formula, symmetry, case, functional, remark, net moment [μB/atom]
Pt2Mn3, "P4/mmm, #123", "ε_[100] = +1%, uniaxial", r²SCAN, not the ground state, 2.58
InCoNiSc, "F-43m, #216", -, LDA, -, 0.00
FeCoB2, "Amm2, #38", -, revTPSS, -, 0.23
Co5Ge, "P2/m, #10", -, r2SCAN+rVV10, -, 1.40
MnCdSe2, "Pmm2, #25", -, r²SCAN, not the ground state, 1.25
TaCo5, Cmmm, on the lattice of TaRh5, WC, -, 1.03
YMn2Si2, I4/mmm, -, LDA, -, 0.65
Pt2Ti2Mg, "Immm, #71", using the MgSc2Pt2 cell parameters, AM05, -, 0.13
GaFe8, "I4/mmm, #139", -, PBEsol+SOC, -, 2.06
Ni2La, "Fd-3m, #227", using the LaRh2 cell parameters, HSE06, -, 0.23
PtV2S2Se4, "P3m1, #156", -, r2SCAN+rVV10, -, 0.24
Eu3Mg2Cu2P4, P-3m1, -, LDA, -, 1.90
MnCo, "Pm-3m, #221", -, PBEsol, -, 1.99
MoTeS4, P2/m, +1% biaxial strain in the (100) plane, r2SCAN+rVV10, -, 0.33
Pt9FeMn2, "P-3m1, #164", -, HSE06, -, 1.30
α-CrSr2O4, -, -, PBEsol+SOC, -, 0.28
SrTiF5, C2/c, at 1.5 GPa, r2SCANh, -, 0.14
CoLaAs, "I4_1md, #109", using the LaRhAs cell parameters, HSE06, -, 0.33
Mn2ZrS6, "P-3m1, #164", -, r2SCAN+rVV10, -, 0.67
PbPd2Mn, "Fm-3m, #225", "(001) biaxial strain, ε = +1.2%", LAK, -, 1.12
FeEu2H6, "Fm-3m, #225", "(001) biaxial strain, ε = +1%", PBEsol, -, 1.56
Co2BaF6, "P-31m, #162", "ε_[11-20] = +2.4%, uniaxial", r²SCAN, -, 0.67
VCo3Al2, P4/mmm, +2.4% uniaxial strain along [001], r²SCAN, -, 0.39
Mn2RhB2, Cmmm, -, LAK, -, 1.38